DFT results

With r²SCAN, we obtain for the In₃PtRh₂(213) surface (Immm, No. 71) (slab: large) a r2SCAN-calculated hydrogen adsorption energy ΔE_H of -0.41 eV, a r2SCAN-calculated sulfur adsorption energy ΔE_S of -1.33 eV and an E_ads(H) − E_ads(S) (r2SCAN) of 0.92 eV. Calculations on the Cd₂NiB₂F₁₄(0001) surface (P3̄, No. 147) with HSE06, as a correction to r2SCAN+rVV10 yield a HSE06 ionisation potential (IP) of 12.86 eV and an EA (HSE06, most stable surface) of 8.74 eV. Calculations on KGa2Mo2O8(AsO4) (P-1) (no spin) with r2SCAN+rVV10 yield a calculated electronic band gap of 3.8 eV. Calculations on AlLaBr₆ (P1̄, No. 2) with r2SCAN+U ΔSCF, scaled to measurement yield an est. first 4f-to-5d transition energy of Ce(III) in absorption of 3.55 eV. With r2SCAN+rVV10, against HSE06's band edges, we obtain for interstitial H in AlNbTe2I5 (C2/m) a ΔE_form(H_i, q = +1) at the VBM of 1.17 eV. With r²SCAN, we obtain for Sc₂YCaSi₂S₂ (Pmmn, No. 59) a shear modulus of elasticity of 62 GPa and a Young's modulus (Y) of 151 GPa. Calculations on the Pd₄Si(010) surface (Cmmm, No. 65) with r²SCAN yield a work function of 4.8 eV. Calculations on WKO₃ (Pm3̄m, No. 221) with r²SCAN yield a calculated electronic band gap of 0.0 eV. Calculations on IrNi₅Te₄ (Pm, No. 6) with r²SCAN yield a shear modulus of elasticity of 33 GPa and a Young's modulus (Y) of 87 GPa. With r²SCAN, we obtain for MnCoNiGe (P21/m) a ρ of 8.44 g cm⁻³, a decomposition energy ΔEd (compound minus competing phases) of 49 meV/atom, a cohesive energy of 4.38 eV/atom and a N(EF) of 0.49 per eV per atom. Calculations on interstitial H in BaSi3O7 (Ama2) with the study of a defect in DD-RSH-CAM (with r2SCAN's lattice and size correction) yield a donor ionisation energy EC − ED calculated with DD-RSH-CAM of 2.81 eV, a defect acceptor level above the VBM (DD-RSH-CAM) of 6.59 eV, a distance of the deepest charge transition level from the closer band edge, calculated with DD-RSH-CAM of 2.81 eV and a DD-RSH-CAM defect formation energy of the +1 hydrogen interstitial at the valence band edge (relative to gaseous H₂) of -4.58 eV. Calculations on MoWO₆ (P2₁, No. 4) with r2SCAN+rVV10 yield a shear modulus of elasticity of 51 GPa and a Young's modulus (Y) of 113 GPa. Calculations on the SbTe₅(101̄) surface (P2/m, No. 10) with r2SCAN+rVV10 (remark: perhaps lowered by a distortion) yield a surface formation energy of 0.4 J m⁻². With r2SCAN, against HSE06's band edges, we obtain for a lithium interstitial defect (Liᵢ) in Hf₃GeO₈ (P4̄3m, No. 215) a defect donor level below the conduction band edge of 0.76 eV, an acceptor ionisation energy (EA − EV) of 5.34 eV and a deepest defect transition level, from the nearer of the VBM and CBM of 0.76 eV. Calculations on Al₄Ga₂Cu₂TeS₉ (P1, No. 1) with derived from HSE06, and from the study of doping limits (r2SCAN, against HSE06's band edges) yield a width of the Fermi-level window between the doping limits of 0.67 eV. With r2SCAN+rVV10, we obtain for the AlZnSe₂(0001) surface (P3̄m1, No. 164) an ionization energy of 4.9 eV.